Computed values

- orthorhombic Mg-La-Ir-Rh compound Mg₄La₂IrRh (space group Amm2, no. 38): DFT (r2SCAN) cell volume per atom 22.9 Å3/atom
- hexagonal AgCuFe₂O₄ (silver copper iron oxide) (space group P6̄m2, no. 187), neutral O vacancy defect (3-fold site), 32-atom supercell: r2SCANh total spin moment m_s of the cell 34 Bohr magnetons, maximum spin magnetic moment on a single atom 4.185 Bohr magnetons
- orthorhombic Ba₂PbF₆ (barium lead fluoride) (space group Immm, no. 71): hybrid DFT (HSE06) cell volume per atom 19.1 Å3/atom
- YScInN3 (space group P4/nmm): DFT (r2SCAN) formation enthalpy -1.31 eV/atom
- monoclinic Sc₅NO₅ (space group C2/m, no. 12): HISS electronic density of states near the Fermi level (within about 0.4 eV) 0.203 states/eV per atom
- trigonal CsKSnF₆ (cesium potassium tin fluoride) (space group P3m1, no. 156): DFT (PBEsol) electron effective mass m* 0.67 m₀
- monoclinic MgCd₂ZnO₄ (magnesium cadmium zinc oxide) (space group Cm, no. 8), Al substitutional on Mg (site 1 of 2), site fraction 1/4: DFT (r2SCAN) energy of substitution -1.11 eV
- tetragonal Ti-Cu-Pt-Al compound Ti₄CuPt₃Al₈ (space group I4/mmm, no. 139): DFT (r2SCAN) cell volume per atom 15.1 Å3/atom
- CaLaAgTe3 (space group P21/m), (010) surface, 6.5 Å film: HISS+SOC VBM depth below vacuum 4.99 eV
- tetragonal Sc-Mn-Pt compound ScMnPt₂ (space group P4/mmm, no. 123): DFT (PBEsol) electronic density of states near the Fermi level (within about 0.4 eV) 0.483 states/eV per atom, spin polarization ratio near the Fermi energy -74.84 %, maximum spin magnetic moment on a single atom 3.659 Bohr magnetons
- tetragonal Pt-Ag-Zn compound Pt₂AgZn₂ (space group P4/mbm, no. 127), (100) facet, 11.0 Å slab: hybrid DFT (HSE06) work function φ 4.62 eV
- orthorhombic Bi₄S₃Se₃ (space group Pmc2₁, no. 26), (010) facet, 11.5 Å slab: HSEsol VBM depth below vacuum 6.01 eV
- Ta-Ni compound TaNi₃, thin film exposing the (0001) face, thickness ~13 Å, Cu replacing the outermost Ni atoms: DFT (PBEsol) mean nearest-neighbour distance 2.488 Å, vertical distance between the top and bottom atoms 10.76 Å, separation between a replacement atom and the closest atom in the rest of the thin film 2.540 Å
- δ′-niobium mononitride (space group P6₃/mmc, no. 194), Se substitutional on N, site fraction 1/18: r2SCAN+D3(BJ) energy of substitution 5.74 eV
- Nb5Pd4Au (space group P4/mmm), (110) surface, 5.9 Å film: DFT-LDA electronic density of states near the Fermi level (within about 0.2 eV) 0.812 states/eV per atom
- cubic V-Mo-Cr compound V₂MoCr (space group Fm3̄m, no. 225), (110) facet, 8.4 Å slab: DFT-LDA electronic density of states near the Fermi level (within about 0.2 eV) 1.121 states/eV per atom